Simulation summary

[r²SCAN] AlN [P63mc, #186], ordered alloy with Sc on 1 of 8 Al sites, wurtzite, charge-neutral Al7ScN8 supercell, space group P3m1, (10-10)[-12-10] shear, other stress components relaxed: separation of the aluminum–nitrogen neighbours most extended by the load when sheared to 0% strain = 1.925 Å, separation of the aluminum–nitrogen neighbours most extended by the load when sheared to 1.4% strain = 1.928 Å, separation of the aluminum–nitrogen neighbours most extended by the load when sheared to 3.5% strain = 1.933 Å, separation of the aluminum–nitrogen neighbours most extended by the load when sheared to 7% strain = 1.941 Å, separation of the aluminum–nitrogen neighbours most extended by the load when sheared to 10.5% strain = 1.952 Å, separation of the aluminum–nitrogen neighbours most extended by the load when sheared to 14% strain = 1.963 Å